With DFT-r2SCAN, we obtain for ordered ZnGe0.5Si0.5P2 (I-4) a mean atomic volume of 19.4 A^3/atom.